{"compound": "Ta2CuGa3", "space_group": "P63/mmc", "system": "(21-30) surface", "method": "r²SCAN", "E_vac − EF [eV]": 4.35}
{"compound": "KErTe2", "space_group": "R-3m", "method": "r²SCAN+rVV10", "remark": "4f levels left out", "calculated band-gap energy [eV]": 1.58}
{"compound": "Ga4Mg4Nd3", "space_group": "Immm", "method": "r²SCAN", "remark": "4f moments left out", "net magnetic moment μ [μB per atom]": 0.00}
{"compound": "HfSrO3", "space_group": "R-3", "method": "r²SCAN", "bulk modulus K [GPa]": 128}